Calculated properties

Within CCSD(T)//PBE0-D3(BJ), the gas-phase reaction PH2(NHtBu) → PH + tBuNH2 (remark: not checked against measurements) is found to have a ΔH_298K for the reaction of 196.0 kJ mol⁻¹.

the gas-phase ligand exchange SiCl4 + AlI3 → SiCl3I + AlClI2 was studied in ωB97M-V//ωB97X-D3(BJ) (remark: not checked against measurements), where its 298 K reaction enthalpy equals 9.9 kJ mol⁻¹, its Gibbs free energy of reaction at 100 °C and 1 bar equals 0.8 kJ mol⁻¹, its Gibbs free energy of reaction at 200 °C and 1 bar equals -1.7 kJ mol⁻¹, its Gibbs free energy of reaction at 300 °C and 1 bar equals -4.3 kJ mol⁻¹ and its Gibbs free energy of reaction at 400 °C and 1 bar equals -6.9 kJ mol⁻¹.

the gas-phase reaction MoBr4 + SiH4 → MoHBr3 + SiH3Br was studied in PBE0-D3(BJ) (remark: not checked against measurements), where its ΔH_298K for the reaction equals 38.8 kJ mol⁻¹ and its entropy of reaction at 298 K and 1 bar equals 35 J/(mol K).

Within ωB97M(2)//PBE0-D3(BJ), the gas-phase reaction WO2HF → WO2 + HF (remark: not checked against measurements) is found to have a ΔH_298K for the reaction of 372.4 kJ mol⁻¹.